DFT results

rSCAN gives WPd2Au2 (Cm, no. 8) (remark: doubtful: it includes the strain energy of another functional's geometry) an energy relative to the composition-weighted average of WPd4 and WAu4 in their I4/m forms of -108.2 meV/atom.